Calculated properties

When ordered Sc$_{0.25}$In$_{0.25}$Al$_{0.25}$Ga$_{0.25}$N (Cm) is calculated with HSE06, the average distance d$_{avg}$ from Al to the 6 nearest atoms is 2.114 Å and the average distance d$_{avg}$ from Ga to the 6 nearest atoms is 2.182 Å.
We ran HSE06 on ordered ScAl$_{0.5}$In$_{0.5}$O$_{3}$ (P2$_{1}$/c) and found that its average distance d$_{avg}$ from Al to the 6 nearest atoms is 1.920 Å and its average distance d$_{avg}$ from In to the 6 nearest atoms is 2.148 Å.
When ordered Ga$_{0.25}$Sc$_{0.25}$Al$_{0.5}$N (Cm) is calculated with HSE06, the average distance d$_{avg}$ from Al to the 6 nearest atoms is 2.074 Å and the average distance d$_{avg}$ from Sc to the 6 nearest atoms is 2.163 Å.
When Al$_{2}$Si$_{2}$O$_{7}$ (C2/m) is calculated with r2SCAN, the average distance d$_{avg}$ from Al to the 6 nearest atoms is 1.948 Å.
We ran r2SCAN on AlSbO$_{4}$ (P2/c) and found that its average distance d$_{avg}$ from Al to the 6 nearest atoms is 1.910 Å.
We ran HSE06 on AlNbO$_{4}$ (P2/c) and found that its average distance d$_{avg}$ from Al to the 6 nearest atoms is 1.915 Å.
When ordered YAl$_{0.25}$Ga$_{0.75}$O$_{3}$ (P$\bar{1}$) is calculated with HSE06, the average distance d$_{avg}$ from Al to the 6 nearest atoms is 1.926 Å.